Calculations on the reaction Sn* + 4 F* + 3 H2O(g) → Sn vacancy + SnF(OH)3(g) + 3 HF(g) at a top Sn atom (originally bonded to 6 F) on (001) surface of SnF₄ (1.65 nm² supercell) with rev-vdW-DF2//r²SCAN+rVV10 (remark: r2SCAN+rVV10 missed its lab check on which materials etch) yield a total reaction energy per atom removed of 3.99 eV.
With ωB97M-V//r²SCAN+rVV10, we obtain for the reaction La* + 3 Cl* + 2 Hacnac(g) → La vacancy + LaCl(acnac)2(g) + 2 HCl(g) (acnac = 4-iminopent-2-en-2-olate) at a top La atom (originally bonded to 8 Cl) on LaCl3(10-10) (1.96 nm² cell) (remark: r2SCAN+rVV10 missed its lab check on which materials etch) a total reaction energy per atom removed of 5.17 eV.
With r²SCAN+rVV10, we obtain for the reaction Hf* + 4 F* + 2 H2O(g) → Hf vacancy + HfF2(OH)2(g) + 2 HF(g) at a top Hf atom (originally bonded to 6 F; already out on the surface, 6.3 Å from its lattice site) on F-terminated m-HfO₂(-111) (18.3 F nm⁻²) (on a reconstructed surface, cell area 1.31 nm²) (remark: this method missed its lab check on which materials etch; the surface has many rebuilt forms, and lower ones may exist; the surface is metastable, as it has a lower form) a total reaction energy per atom removed of 3.63 eV.
Calculations on the etch reaction ZrF4(s) + 2 NMe3(g) → ZrF4(NMe3)2(g) of bulk ZrF4 (C2/c) with r²SCAN+rVV10 yield a total reaction energy per atom removed of 0.37 eV.
Calculations on the reaction Cd* + 2 F* + pyridine(g) → Cd vacancy + CdF2(py)(g) (py = pyridine) at a top Cd atom (originally bonded to 7 F) on (111) surface of CdF₂ (1.50 nm² supercell) with RPBE//r²SCAN+rVV10 (remark: not checked against measurements) yield a total reaction energy per atom removed of 1.79 eV.
Calculations on the reaction Al* + 3 F* + 2 Zn(C2H5)2(g) → Al vacancy + AlF(C2H5)2(g) + 2 ZnF(C2H5)(g) at a top Al atom (originally bonded to 5 F) on α-phase AlF₃(11-20) (1.39 nm² supercell) with rev-vdW-DF2//r²SCAN+rVV10 (remark: r2SCAN+rVV10 missed its lab check on which materials etch) yield a total reaction energy per atom removed of 4.80 eV.
Calculations on the reaction Zr* + 4 F* + 4 HNMe2(g) → Zr vacancy + Zr(NMe2)4(g) + 4 HF(g) at a top Zr atom (originally bonded to 6 F) on (-111)-oriented β-ZrF₄ surface (1.80 nm² supercell) with RPBE//r²SCAN+rVV10 (remark: r2SCAN+rVV10 missed its lab check on which materials etch) yield a total reaction energy per atom removed of 5.86 eV.
With ωB97M-V//r²SCAN+rVV10, we obtain for the reaction Ga* + 3 F* + 2 Zn(C2H5)2(g) → Ga vacancy + GaF(C2H5)2(g) + 2 ZnF(C2H5)(g) at a top Ga atom (originally bonded to 5 F) on GaF₃(01-12) at its fivefold site (2.01 nm² supercell) (remark: r2SCAN+rVV10 missed its lab check on which materials etch) a total reaction energy per atom removed of 3.65 eV.
Calculations on the reaction Sn* + 4 F* + 3 HI(g) → Sn vacancy + SnFI3(g) + 3 HF(g) at a top Sn atom (originally bonded to 5 O and 1 F) on fluorinated rutile SnO₂(110) surface with F coverage of 9.3 nm⁻² (1.29 nm² supercell) with RPBE//r²SCAN+rVV10 (remark: r2SCAN+rVV10 missed its lab check on which materials etch; sensitive to the slab's thickness) yield a total reaction energy per atom removed of 0.77 eV.
Calculations on the etch reaction TiO2(s) + 4 CF3COOH(g) → Ti(CF3COO)4(g) + 2 H2O(g) of TiO₂ (bulk) (I41/amd) with ωB97M-V//r²SCAN+rVV10 (remark: only r2SCAN+rVV10 has a lab check's verdict; the last uptake includes an O atom's return to its site) yield a total reaction energy per atom removed of 1.00 eV.
Calculations on the reaction Zn* + 2 F* + Hacnac(g) → Zn vacancy + ZnF(acnac)(g) + HF(g) (acnac = 4-iminopent-2-en-2-olate) at a top Zn atom (originally bonded to 5 F) on (110) surface of ZnF₂ (1.65 nm² supercell) with ωB97M-V//r²SCAN+rVV10 (remark: r2SCAN+rVV10 missed its lab check on which materials etch) yield a total reaction energy per atom removed of 3.25 eV.
Calculations on the reaction Ca* + 2 F* + pyridine(g) → Ca vacancy + CaF2(py)(g) (py = pyridine) at a top Ca atom (originally bonded to 7 F) on (111) surface of CaF₂ (1.52 nm² supercell) with RPBE//r²SCAN+rVV10 (remark: not checked against measurements) yield a total reaction energy per atom removed of 3.87 eV.
With ωB97M-V//r²SCAN+rVV10, we obtain for the reaction Y* + 3 F* + Si(CH3)3(OCH3)(g) → Y vacancy + YF2(OCH3)(g) + SiF(CH3)3(g) at a top Y atom (originally bonded to 3 O and 3 F) on fluorinated (111)-oriented slab of bixbyite Y₂O₃ with 3.1 × 10¹⁴ fluorine atoms per cm² (1.94 nm² supercell) (remark: r2SCAN+rVV10 missed its lab check on which materials etch) a total reaction energy per atom removed of 9.04 eV.